Computed values

(3 OH + H2O)/AlN(0001) with one adsorbate atop every surface Al, band of the O-H stretch of OH bonded to Al (one mode per cell), 1.0 nm² cell
functional: PBEsol
remark: the slab has an unscreened polarization field
mean internuclear distance r of the bonds taking part in the stretch: 0.973 Å

3C-silicon carbide [F-43m], Y substituting for Si, charge +1, 2 unpaired electrons, no free-carrier scattering, 1e20 defects/cm³
functional: PBEsol (partly with r²SCAN force constants) + T-matrix and Boltzmann transport
remark: the same calculation in r2SCAN missed its lab check on dopants that give free carriers; leaves out scattering by the defect's spin or reorientation; from a small supercell, whose images affect the defect strongly
avg. phonon-defect scattering rate (ΔM only, f = 2 THz): 0.43 ns⁻¹
avg. phonon-defect scattering rate (ΔM only, f = 3 THz): 3.1 ns⁻¹
avg. phonon-defect scattering rate (ΔM only, f = 4 THz): 18 ns⁻¹
avg. phonon-defect scattering rate (ΔM only, f = 6 THz): 270 ns⁻¹
avg. phonon-defect scattering rate (ΔM only, f = 8 THz): 86 ns⁻¹
avg. phonon-defect scattering rate (ΔM only, f = 12 THz): 56 ns⁻¹

H/β-Si3N4(10-10) (3.0 adatoms per nm² on the initially bare surface), 1.32 nm² cell
functional: r²SCAN+rVV10
remark: a rebuilt layer, which a real surface needn't reach
average Bader charge on added H atoms coordinated to 1 N: 0.45 e
mean H-N bond distance for added H coordinated to 1 N: 1.020 Å

wurtzite gallium nitride, Fe–In complex (Fe_Ga–In_Ga), charge +1, spin 2, about Cs symmetry, nucleus: N with 1 Fe at 1.94 Å and 3 Ga at 1.98 to 1.99 Å, 1.94 Å from the atom with the most spin
functional: HSE06
spin-up minus spin-down p occupation in the atom's PAW sphere: 0.048 electrons